First-principles data

| Formula | Symmetry | System | Theory | Remark | Result |
|---|---|---|---|---|---|
| rhombohedral ScInN2 | R3m | - | PBEsol0 | - | computed energy band gap 2.53 eV |
| trigonal BaSrPd2Ga2 | P-3m1 | - | WC | - | average DOS within approximately ±0.2 eV of the Fermi level 0.651 states/eV per atom |
| Ba3Zn2As4 | C2/m | on the lattice of Ba3Zn2P4 | MACE-MPA-0 (machine-learned potential) | without LO-TO splitting | highest phonon wavenumber at q = 0 (without LO–TO splitting) 246 cm-1 |
| rhombohedral InAl3PSb3 | R3m | - | r²SCAN | without LO-TO splitting | highest phonon wavenumber at q = 0 (without LO–TO splitting) 422 cm-1 |
| trigonal BePb2SSe2 | P-3m1 | - | HSE | doubtful: it includes the strain energy of another functional's geometry | formation energy from the elements -0.39 eV per atom |
| monoclinic ScGaBi2S6 | Pm | - | HSE | - | computed energy band gap 1.54 eV |
| tetragonal Al2SnSe | I-42d | +1% biaxial strain in the (110) plane | r²SCAN | - | εs 14.3 |
| orthorhombic K2EuCdBiSb | I2_12_12_1 | - | r²SCAN | - | average DOS within approximately ±0.4 eV of the Fermi level 1.423 states/eV per atom; spin polarisation in the vicinity of the Fermi level 98.11 %; Hill-averaged shear modulus GH 11.34 GPa; VRH-averaged elastic modulus E 28.80 GPa; largest local spin magnetic moment μ_spin 6.897 μ_B; νH 0.271 |